DFT results

When an antiparallel bilayer of GaSe-type AlSe on PtSe2 in AbC BaaB stacking (sites lettered from the bottom, anions in capitals, strained to a common lattice) is calculated with HSE06-D3(BJ) on r2SCAN+rVV10 geometries (remark: not checked against measurements; sensitive to the layer spacing, which this method didn't relax), the energy relative to AbC AccA stacking is 0.98 meV per unit cell.
When a bilayer of GaSe-type GaInSe2 (Se-Ga-In-Se from the bottom) on SnSe2 in AbC CbbC stacking (sites lettered from the bottom, anions in capitals, strained to a common lattice) is calculated with HSE06-D3(BJ) on r2SCAN+rVV10 geometries (remark: not checked against measurements; sensitive to the layer spacing, which this method didn't relax), the energy relative to AbC AccA stacking is 123.66 meV per unit cell.